DFT results

Calculations on Tb(SH)S [#11] with r2SCAN yield an electron-phonon coupling λ with 0.1 electrons per atom in r2SCAN of 0.80, a logarithmic mean energy of the phonons that couple with 0.1 electrons per atom in r2SCAN of 12.5 meV, a superconducting temperature by anisotropic theory with 0.1 electrons per atom in r2SCAN of 6.6 K and a superconducting temperature with 0.1 electrons per atom in r2SCAN of 6.5 K.